[r2SCAN] orthorhombic Al₄CoGd [#63] (remark: doubtful: it includes the strain energy of another functional's geometry): ΔEf = -0.49 eV per atom
[PBEsol] orthorhombic SrBa₃O₄ [#65]: ΔEf = -2.67 eV per atom